Computed values

[HSE06] beta-carborundum, B_Si-B_Si pair, charge-state-specific ground-state geometry (remark: not checked against measurements): change in defect formation energy at -1.5% volumetric strain under hydrostatic deformation, charge state 0 = -220 meV, change in defect formation energy at +1.5% volumetric strain under hydrostatic deformation, charge state 0 = 207 meV, E_f(ε) − E_f(0) for charge state q = 0, biaxial strain ε = +2% in the (001) plane, most favorable orientation = 282 meV, change in defect formation energy at -1% strain under uniaxial stress along [110] for charge state 0, most favorable orientation = -142 meV, change in defect formation energy at +1% strain under uniaxial stress along [110] for charge state 0, most favorable orientation = 19 meV
[HSE06] w-aluminium nitride, C_Al center, charge-state-specific ground-state geometry (remark: a charge isn't stable at this strain; not checked against measurements): change in defect formation energy at -1.5% volumetric strain under hydrostatic deformation, charge state 0 = -132 meV, formation enthalpy change of the defect in charge state 0 with -2% equibiaxial strain in the (001) plane = -168 meV
[HSE06] cubic diamond (carbon), Al_C-O_C pair, charge-state-specific ground-state geometry: formation enthalpy change ΔH_f of the defect (q = +1, E_F = E_VBM) at -1.5% hydrostatic volumetric strain = 466 meV, formation enthalpy change ΔH_f of the defect (q = +1, E_F = E_VBM) at +1.5% hydrostatic volumetric strain = -458 meV, formation energy shift for q = +1 at E_F = E_V under -2% in-plane biaxial strain on (001), energetically preferred orientation = 1206 meV, formation energy shift for q = +1 at E_F = E_V under +2% in-plane biaxial strain on (001), energetically preferred orientation = -852 meV, formation energy at -1% strain under [110] uniaxial stress relative to the unstrained crystal, charge state +1, energetically most favourable orientation, Fermi level at the valence band maximum = 278 meV, formation energy at +1% strain under [110] uniaxial stress relative to the unstrained crystal, charge state +1, energetically most favourable orientation, Fermi level at the valence band maximum = -250 meV
[HSE06] HfZrO4 in Pc, S on O's site, an ordered alloy, in its lowest form at each charge (remark: the supercell may bias an open shell's anisotropy; not checked against measurements): formation enthalpy change ΔH_f of the defect (q = -1, E_F = E_VBM) at -1.5% hydrostatic volumetric strain = 241 meV, formation enthalpy change ΔH_f of the defect (q = -1, E_F = E_VBM) at +1.5% hydrostatic volumetric strain = -230 meV, ΔE_form (-2% biaxial strain, (001) plane, q = -1, E_F at VBM) = 448 meV, ΔE_form (+2% biaxial strain, (001) plane, q = -1, E_F at VBM) = -418 meV, strain-induced shift in formation energy for charge state q = -1 with E_F at the valence band maximum, uniaxial stress along [100], ε = -1% = 46 meV, strain-induced shift in formation energy for charge state q = -1 with E_F at the valence band maximum, uniaxial stress along [100], ε = +1% = -42 meV
[HSE06] β-trisilicon tetranitride, B_Si-V_N pair, charge-state-specific ground-state geometry (remark: not checked against measurements): formation enthalpy change ΔH_f of the defect (q = +2, E_F = E_VBM) at -1.5% hydrostatic volumetric strain = -10 meV, formation enthalpy change ΔH_f of the defect (q = +2, E_F = E_VBM) at +1.5% hydrostatic volumetric strain = -7 meV, ΔE_form (-2% biaxial strain, (001) plane, q = +2, E_F at VBM) = 256 meV, ΔE_form (+2% biaxial strain, (001) plane, q = +2, E_F at VBM) = -492 meV, formation energy at -1% strain under [100] uniaxial stress relative to the unstrained crystal, charge state +2, energetically most favourable orientation, Fermi level at the valence band maximum = 1 meV, formation energy at +1% strain under [100] uniaxial stress relative to the unstrained crystal, charge state +2, energetically most favourable orientation, Fermi level at the valence band maximum = -99 meV
[HSE06] diamond cubic Si in Fd-3m, Al on Si's site next to interstitial Cu, in its lowest form at each charge: change in defect formation energy at -1.5% volumetric strain under hydrostatic deformation, charge state 0 = 96 meV, change in defect formation energy at +1.5% volumetric strain under hydrostatic deformation, charge state 0 = -94 meV, E_f(ε) − E_f(0) for charge state q = 0, biaxial strain ε = -2% in the (001) plane, most favorable orientation = 154 meV, E_f(ε) − E_f(0) for charge state q = 0, biaxial strain ε = +2% in the (001) plane, most favorable orientation = -165 meV, change in defect formation energy at -1% strain under uniaxial stress along [110] for charge state 0, most favorable orientation = 27 meV, change in defect formation energy at +1% strain under uniaxial stress along [110] for charge state 0, most favorable orientation = -47 meV
[HSE06] wurtzite gallium mononitride in P63mc, N_Ga center, charge-state-specific ground-state geometry (remark: not checked against measurements): change in defect formation energy at -1.5% volumetric strain under hydrostatic deformation, charge state 0 = -122 meV, change in defect formation energy at +1.5% volumetric strain under hydrostatic deformation, charge state 0 = 111 meV, formation enthalpy change of the defect in charge state 0 with -2% equibiaxial strain in the (001) plane = -757 meV, formation enthalpy change of the defect in charge state 0 with +2% equibiaxial strain in the (001) plane = 604 meV, change in defect formation energy at -1% strain under uniaxial stress along [100] for charge state 0, most favorable orientation = -120 meV, change in defect formation energy at +1% strain under uniaxial stress along [100] for charge state 0, most favorable orientation = 112 meV
[HSE06] cubic calcium difluoride, O_F-H_i pair, charge-state-specific ground-state geometry (remark: not checked against measurements): change in defect formation energy at -1.5% volumetric strain under hydrostatic deformation, charge state 0 = 34 meV, change in defect formation energy at +1.5% volumetric strain under hydrostatic deformation, charge state 0 = -33 meV, E_f(ε) − E_f(0) for charge state q = 0, biaxial strain ε = -2% in the (001) plane, most favorable orientation = 64 meV, E_f(ε) − E_f(0) for charge state q = 0, biaxial strain ε = +2% in the (001) plane, most favorable orientation = -71 meV, change in defect formation energy at -1% strain under uniaxial stress along [110] for charge state 0, most favorable orientation = -4 meV, change in defect formation energy at +1% strain under uniaxial stress along [110] for charge state 0, most favorable orientation = -21 meV
[HSE06] zinc-blende gallium monoarsenide, B_Ga-O_As pair, charge-state-specific ground-state geometry: formation enthalpy change ΔH_f of the defect (q = +1, E_F = E_VBM) at -1.5% hydrostatic volumetric strain = -52 meV, formation enthalpy change ΔH_f of the defect (q = +1, E_F = E_VBM) at +1.5% hydrostatic volumetric strain = 32 meV, formation energy shift for q = +1 at E_F = E_V under -2% in-plane biaxial strain on (001), energetically preferred orientation = -194 meV, formation energy shift for q = +1 at E_F = E_V under +2% in-plane biaxial strain on (001), energetically preferred orientation = 80 meV, formation energy at -1% strain under [110] uniaxial stress relative to the unstrained crystal, charge state +1, energetically most favourable orientation, Fermi level at the valence band maximum = -12 meV, formation energy at +1% strain under [110] uniaxial stress relative to the unstrained crystal, charge state +1, energetically most favourable orientation, Fermi level at the valence band maximum = 1 meV
[HSE06] zinc-blende SiGe in F-43m, Pt on Si's site, an ordered alloy, in its lowest form at each charge (remark: not checked against measurements): formation enthalpy change ΔH_f of the defect (q = +1, E_F = E_VBM) at -1.5% hydrostatic volumetric strain = 11 meV, formation enthalpy change ΔH_f of the defect (q = +1, E_F = E_VBM) at +1.5% hydrostatic volumetric strain = -11 meV, formation energy shift for q = +1 at E_F = E_V under +2% in-plane biaxial strain on (001), energetically preferred orientation = 59 meV, formation energy at -1% strain under [110] uniaxial stress relative to the unstrained crystal, charge state +1, energetically most favourable orientation, Fermi level at the valence band maximum = 47 meV, formation energy at +1% strain under [110] uniaxial stress relative to the unstrained crystal, charge state +1, energetically most favourable orientation, Fermi level at the valence band maximum = -27 meV
[HSE06] β-Ga2O3 in C2/m, Li on Ga's site next to Li on Ga's site, in its lowest form at each charge (remark: not checked against measurements): change in defect formation energy at -1.5% volumetric strain under hydrostatic deformation, charge state 0 = 122 meV, change in defect formation energy at +1.5% volumetric strain under hydrostatic deformation, charge state 0 = -135 meV, formation enthalpy change of the defect in charge state 0 with -2% equibiaxial strain in the (001) plane = 547 meV, formation enthalpy change of the defect in charge state 0 with +2% equibiaxial strain in the (001) plane = -615 meV, strain-induced shift in formation energy for charge state q = 0, uniaxial stress along [100], ε = -1% = 204 meV, strain-induced shift in formation energy for charge state q = 0, uniaxial stress along [100], ε = +1% = -201 meV
[HSE06] indium gallium zinc oxide in P2/m, W_In-F_i pair, cations ordered, energetically most favourable configuration at each charge (remark: the supercell may bias an open shell's anisotropy; not checked against measurements): formation enthalpy change ΔH_f of the defect (q = +1, E_F = E_VBM) at -1.5% hydrostatic volumetric strain = 130 meV, formation enthalpy change ΔH_f of the defect (q = +1, E_F = E_VBM) at +1.5% hydrostatic volumetric strain = -131 meV, ΔE_form (-2% biaxial strain, (001) plane, q = +1, E_F at VBM) = -25 meV, ΔE_form (+2% biaxial strain, (001) plane, q = +1, E_F at VBM) = 76 meV, strain-induced shift in formation energy for charge state q = +1 with E_F at the valence band maximum, uniaxial stress along [100], ε = -1% = 8 meV, strain-induced shift in formation energy for charge state q = +1 with E_F at the valence band maximum, uniaxial stress along [100], ε = +1% = -7 meV
[PBEsol] Au in Fm-3m, Hf on Au's site (remark: this method missed its lab check): change in defect formation energy at -1.5% volumetric strain under hydrostatic deformation = 48 meV, change in defect formation energy at +1.5% volumetric strain under hydrostatic deformation = -46 meV, E_f(ε) − E_f(0) for biaxial strain ε = -2% in the (111) plane = -7 meV, E_f(ε) − E_f(0) for biaxial strain ε = +2% in the (111) plane = -74 meV, formation energy relative to the unstrained crystal at -1% strain under [100] uniaxial stress = -2 meV, formation energy relative to the unstrained crystal at +1% strain under [100] uniaxial stress = -7 meV
[HSE06] cuprite dicopper oxide, N_O-H_i pair, charge-state-specific ground-state geometry (remark: not checked against measurements): change in defect formation energy at -1.5% volumetric strain under hydrostatic deformation, charge state 0 = 16 meV, change in defect formation energy at +1.5% volumetric strain under hydrostatic deformation, charge state 0 = -19 meV, E_f(ε) − E_f(0) for charge state q = 0, biaxial strain ε = -2% in the (001) plane, most favorable orientation = -14 meV, E_f(ε) − E_f(0) for charge state q = 0, biaxial strain ε = +2% in the (001) plane, most favorable orientation = -50 meV, change in defect formation energy at -1% strain under uniaxial stress along [110] for charge state 0, most favorable orientation = -13 meV, change in defect formation energy at +1% strain under uniaxial stress along [110] for charge state 0, most favorable orientation = -22 meV
[HSE06] rutile tin(IV) oxide in P42/mnm, Mg_Sn center, charge-state-specific ground-state geometry (remark: the supercell may bias an open shell's anisotropy; not checked against measurements): change in defect formation energy at -1.5% volumetric strain under hydrostatic deformation, charge state 0 = 42 meV, change in defect formation energy at +1.5% volumetric strain under hydrostatic deformation, charge state 0 = -52 meV, formation enthalpy change of the defect in charge state 0 with -2% equibiaxial strain in the (001) plane = 117 meV, formation enthalpy change of the defect in charge state 0 with +2% equibiaxial strain in the (001) plane = -151 meV, strain-induced shift in formation energy for charge state q = 0, uniaxial stress along [100], ε = -1% = 11 meV, strain-induced shift in formation energy for charge state q = 0, uniaxial stress along [100], ε = +1% = -15 meV
[HSE06] monoclinic HfO2 in P21/c, vacancy of O next to a vacancy of O, in its lowest form at each charge (remark: not checked against measurements): change in defect formation energy at -1.5% volumetric strain under hydrostatic deformation, charge state 0 = -50 meV, change in defect formation energy at +1.5% volumetric strain under hydrostatic deformation, charge state 0 = 32 meV, formation enthalpy change of the defect in charge state 0 with -2% equibiaxial strain in the (001) plane = -71 meV, formation enthalpy change of the defect in charge state 0 with +2% equibiaxial strain in the (001) plane = -59 meV, strain-induced shift in formation energy for charge state q = 0, uniaxial stress along [100], ε = -1% = -7 meV, strain-induced shift in formation energy for charge state q = 0, uniaxial stress along [100], ε = +1% = 0 meV